formula	space group	system	functional	total magnetization of the cell [Bohr magnetons]	maximum spin magnetic moment on a single atom [Bohr magnetons]
Ag<sub>2</sub>MnF<sub>6</sub> (silver manganese fluoride)	C2/m, No. 12	O<sub>F</sub> (site 2 of 2), 8.33% O doping	optPBE-vdW	5	2.716